Relaxed structures from a DFT study of a free-standing (100) film of 8 cation layers cut from tetragonal (P42/nmc) Hf0.5Zr0.5O2; indexed on a 3.6 × 3.6 × 5.2 Å cell, Hf and Zr in alternate planes, with 1 × (O replaced by 2 F) on each face per 37 Å² cell

They can include metastable forms, forms that only their symmetry keeps from distorting, and reference structures, such as a clean host or a free molecule. Many lattices were held, and may come from another functional. Learned potentials proposed many of the starting structures, and made any amorphous part.

A film (4 F, 8 Hf, 30 O and 8 Zr atoms), relaxed in r2SCAN+rVV10:
50
Lattice="5.1805 0 0 0 7.1601 0 0 0 30.8" pbc="T T F"
F 2.237 4.121 7.006
F 2.374 6.988 7.215
O 3.969 2.152 8.704
Zr 2.661 3.758 8.799
O 1.486 1.959 8.92
Hf 2.816 0.446 8.954
O 3.62 5.606 9.23
O 0.972 4.206 9.899
Hf 0.119 2.199 10.347
O 1.409 7.039 10.501
O 4.037 0.536 10.758
Zr 4.966 5.629 10.782
O 3.871 3.616 11.028
O 1.453 2.226 11.889
Zr 2.406 0.24 12.319
O 1.21 5.195 12.511
O 3.776 5.755 12.546
Hf 2.679 3.682 12.724
O 3.579 1.743 13.175
O 0.974 0.294 13.756
Hf 0.092 5.503 14.238
O 1.257 3.342 14.426
O 3.866 3.943 14.457
Zr 4.984 1.783 14.633
O 4.043 6.951 15.077
O 1.454 5.586 15.726
Zr 2.393 3.593 16.173
O 1.275 1.434 16.349
O 3.847 2.032 16.379
Hf 2.683 7.034 16.566
O 3.565 5.082 17.048
O 0.988 3.634 17.63
Hf 0.089 1.695 18.081
O 3.801 0.181 18.294
O 1.187 6.78 18.259
Zr 4.995 5.138 18.487
O 4.043 3.152 18.914
O 1.282 1.761 19.776
O 1.447 4.84 20.05
Zr 2.375 6.907 20.023
O 3.999 5.496 20.306
Hf 2.711 3.178 20.457
O 3.564 1.172 20.902
O 1.027 6.931 21.573
O 4.077 3.419 21.887
Hf 0.229 4.928 21.853
Zr 0.07 1.618 22.005
O 1.381 3.221 22.1
F 5.007 5.533 23.606
F 4.821 1.245 23.794
